Calculated properties

compound & method & remark & log10 of the bimolecular rate constant in cm³/(molecule·s) at 100 °C (high-pressure limit) & log10 of the bimolecular rate constant in cm³/(molecule·s) at 200 °C (high-pressure limit) & log10 of the bimolecular rate constant in cm³/(molecule·s) at 300 °C (high-pressure limit) & log10 of the bimolecular rate constant in cm³/(molecule·s) at 400 °C (high-pressure limit) \\
\hline
the gas-phase protolysis Ti(CH3)Cl3 + HI → TiCl3I + CH4 & transition-state theory with Eckart tunneling on PW6B95-D3(BJ)//ωB97X-D3(BJ) & the same calculation in ωB97M-V missed its lab check on rates & -21.9 & -20.2 & -19.0 & -18.2 \\